We ran a mean-field microkinetic model on r2SCAN+rVV10//rev-vdW-DF2 (worse than guessing on published processes) on thermal ALD of CoSi2 on Co/Si-terminated CoSi2(110) from CoCp(CO)2, then SiCl4, then H2 (doses: 10 Pa for 2 s then 100 Pa for 10 s then 100 Pa for 10 s, with 5 s purges) (remark: this model missed its lab check; the precursor already loosens a ligand as it lands; the model has no sink for the precursor's carbon, so any that stays limits growth; no growth of CoSi2, with solid C favoured; that may be false, as this functional puts deposition too far uphill) and found that its net growth per cycle of cobalt at a deposition temperature of 300 °C is 0.00 atoms/nm² and its net growth per cycle of silicon at a deposition temperature of 300 °C is 0.00 atoms/nm².
We ran HSE on F on O's site next to Mg on Al's site in rhombohedral LaAlO3 [R-3c] (in its lowest form at each charge) (remark: rough, as the host's stress is far from linear; not checked against measurements) and found that its d(ET − EV)/dp, +1/0 level is -5 meV/GPa and its pressure coefficient of the energy separation from the (+1/0) level up to the CBM is -4 meV/GPa.
When a Co substitutional on Ge in tetragonal germanium dioxide (charge 0, spin 1/2, about D2h symmetry, nucleus: Ge with 6 O at 1.87 to 1.92 Å, 3.42 Å from the atom with the most spin, mean of 4 alike) is calculated with PBEsol on HSE06 geometries, the ⁷³Ge quadrupolar coupling constant is 16.1 MHz and the net unpaired spin inside the atomic Voronoi polyhedron is -0.001 electrons.
When a Sc substitutional on Si in beta-silicon nitride (charge 0, spin 1/2, about Cs symmetry, nucleus: N with 3 Si at 1.75 to 1.77 Å, 2.83 Å from the atom with the most spin, mean of 2 alike) is calculated with PBEsol on HSE06 geometries, the a_iso(¹⁴N) is 4.57 MHz, the ¹⁴N dipolar HFCC A_dip (A∥ = A_iso + 2A_dip) is 5.02 MHz, the ¹⁴N quadrupole coupling constant e²qQ/h is -1.32 MHz and the net unpaired spin inside the atomic Voronoi polyhedron is 0.097 electrons.
We ran r2SCAN molecular dynamics on the recoil ejection of W from the surface of (110) surface of tungsten, initially bare, with 1.2 hydrogen atoms added per square nanometer (kick along the outward normal to the W atom, which has 10 W-W and 1 W-H bonds to the surface and lies 1.10 Å below the highest atom, 0.85 nm² cell at 0 K) (remark: this method missed its lab check on differences between elements' cohesive energies; the free atom's calculated spin isn't the real one's; it probably has to squeeze past another atom; from the kinematics of one elastic head-on hit from behind, so not a sputtering threshold) and found that its lowest helium-ion bombardment energy capable of producing the threshold recoil is 128 eV, its lowest neon-ion bombardment energy capable of producing the threshold recoil is 30.0 eV, its lowest argon-ion bombardment energy capable of producing the threshold recoil is 18.2 eV, its lowest krypton-ion bombardment energy capable of producing the threshold recoil is 12.4 eV, its lowest xenon-ion bombardment energy capable of producing the threshold recoil is 11.0 eV and its threshold electron energy for knock-on ejection is 573 keV.
When InP [P63mc] (wurtzite structure, in shear on (10-10) along [-12-10], other stresses relaxed) is calculated with RPBE (remark: the same calculation in r2SCAN missed its lab check), the ideal shear strength (first maximum of the true stress) is 5.33 GPa.
We ran RPBE//rev-vdW-DF2 on the reaction cyclo[C(CH2)CHCCHCH]* → cyclo[C(CH2)CCCHCH]* + H* on Al-terminated D023-ZrAl3(110) and found that its barrier height from the adsorbed reactant to the transition state is 0.90 eV.
We ran HSE06 on r2SCAN geometries on a Ga atom (bonded to 4 O; 3.53 Å from the defect) at an O vacancy holding one H (charge -1; as H on metal; the missing O was bonded to 1 In and 2 Zn; nearest metals Zn at 1.8 Å, Zn at 2.0 Å, In at 2.1 Å, In at 3.3 Å and Ga at 3.4 Å) in a-InGaZnO (In:Ga:Zn = 3:1:2) (remark: such values missed their lab check; a learned potential made the glass; it may ionize in a larger cell; metals trap two of the electrons, and in HSE06 such forms are almost never as stable as charge +1) and found that its ⁷¹Ga quadrupole coupling constant (C_Q) is 12.9 MHz.
When an O atom (neighbours Ga at 1.83 Å (which has 5 O), Ga at 1.93 Å (6 O), Zn at 2.10 Å (4 O), Ga at 2.12 Å (5 O); 3.88 Å from the defect) at an O vacancy (charge +2; the missing O was bonded to 1 In, 1 Ga and 1 Zn; nearest metals Zn at 2.2 Å, In at 2.4 Å, Ga at 2.7 Å, Ga at 3.2 Å and Ga at 3.8 Å) in a-InGaZnO (In:Ga:Zn = 1:4:1) is calculated with LAK ΔSCF on r2SCAN geometries (remark: not checked against measurements; a learned potential made the glass; without the cell's charged background, about 0.2 eV higher per unit of positive charge), the XPS chemical shift ΔEb of the O 1s level relative to its mean in the defect-free film is 0.67 eV.
We ran GGA-PBEsol on charge-compensated Al/Ti co-doped polar orthorhombic Hf₀.₅Zr₀.₅O₂ (Pca2_1) with Al on 6.25% and Ti on 3.12% of cation sites and vacancies on 1.56% of O sites (stress-free, one quasi-random Zr15Hf14Al2TiO63 cell, uniform polarization reversal through the tetragonal structure) (remark: not checked against measurements; the tetragonal structure is distorted) and found that its polarization switching barrier is 54.5 meV per formula unit, its relative energy of the reversed state (initial state = 0, dopants not redistributed) is 39.2 meV per formula unit and its half of the polarisation reversal 2P_s along the c-axis is 44.5 μC cm⁻².
When N on O's site next to Y on La's site in hexagonal La2O3 [P-3m1] (charge 0, spin 1/2, on the O site with 6 La at a mean 2.73 Å, about Cs symmetry, nucleus: Y with 6 O at 2.24 to 2.73 Å and 1 N at 2.69 Å, part of the defect, 2.69 Å from the atom with the most spin) is calculated with PBEsol on HSE06 geometries (remark: the isotropic part lacks core polarization), the ⁸⁹Y Fermi contact coupling a_iso is 4.44 MHz and the axial component b of the ⁸⁹Y hyperfine tensor (where A∥ = a + 2b) is -0.40 MHz.
When an O atom (of a hydroxyl; neighbours Ga at 1.88 Å (which has 4 O), Zn at 2.09 Å (4 O), Zn at 2.39 Å (4 O); H at 0.974 Å; 0.97 Å from the defect) at interstitial H (charge +1; as a hydroxyl; nearest metals Zn at 2.6 Å, Ga at 2.6 Å, Zn at 2.7 Å, In at 2.8 Å and In at 3.2 Å) in InGaZnO₄ (amorphous, quench rate = 3 K/ps) (1 eV broadening, energy scale calibrated to ZnO's measured peak) is calculated with r2SCAN with half a core hole (remark: such values missed their lab check; a learned potential made the glass; includes a lasting rearrangement of the glass), the photon energy at which the O K-edge absorption cross section first reaches 0.25 Mb is 534.06 eV, the O K-edge XAS centroid (528–548 eV) is 540.17 eV, the location of the 1st of 2 maxima in the O K-edge absorption cross-section is 538.1 eV and the photon energy of O K-edge absorption peak 2 of 2 is 540.8 eV.
We ran rev-vdW-DF2//r2SCAN+rVV10 on the reaction Al* + 2 Zn(CH3)2(g) → [2 Zn in Al's place, with 1 CH3 adsorbed]* + Al(CH3)3(g) at a top Al atom (originally bonded to 3 O) on adsorbate-free α-Al₂O₃(0001) (1.37 nm² cell) (remark: not checked against measurements) and found that its ΔE of the conversion reaction is 1.52 eV.
We ran LAK on r2SCAN geometries on a Zn atom (bonded to 4 O; 2.35 Å from the defect) (the lower in coupling of 2 such) at interstitial H (charge -1; as a hydroxyl; nearest metals Zn at 2.3 Å, Zn at 2.3 Å, Zn at 2.6 Å, In at 2.6 Å and In at 2.6 Å) in amorphous In-Zn mixed oxide with a molar In-to-Zn ratio of 1:5 (remark: such values missed their lab check; a learned potential made the glass; metals trap two of the electrons, and in HSE06 such forms are almost never as stable as charge +1) and found that its ⁶⁷Zn quadrupole coupling constant (C_Q) is -30.2 MHz.
We ran RPBE//r2SCAN+rVV10 on the etch step *CoF + *F → CoF2(g) (the Co is an adatom, and takes F from the terrace) on Co(0001) with 1.2 F/nm² on the terrace (0.84 nm² cell) (remark: not checked against measurements) and found that its ΔE‡ relative to the initial state is 0.40 eV.
We ran rev-vdW-DF2 on an ordered monolayer of the alkyne C8H6 (R-C≡CH → RCC* + ½ H2, R = phenyl) on bare Au(111) (4.58 molecules per nm², 2 per cell) (remark: this kind of calculation missed its lab check; without the herringbone reconstruction) and found that its z_max(molecules) − z_max(uncoated surface), excluding H atoms is 6.6 Å.